{"formula": "a single Sb adatom on 4H-SiC(0001), with one H on each top Si atom", "xc": "r2SCAN+rVV10", "nearest-neighbour distance to H at the saddle point for the most facile hop [Å]": 1.94, "elevation above the unadsorbed surface's outermost atom at the activated state of the easiest hop [Å]": 1.79, "q_Bader at the saddle point of the easiest hop [e]": 0.04, "magnitude of the Hirshfeld atomic spin population N↑ − N↓ of the adatom at the easiest hop's saddle point [μB]": 0.94}